(001) Zr<sub>2</sub>Si<sub>2</sub>TeSe surface in #99, top layer Se, then Zr by r2SCAN meta-GGA -> workfunction 4.84 eV
Ti2In5 in P4/mbm, (100) surface, ending in In over Ti by r2SCAN meta-GGA -> workfunction 4.23 eV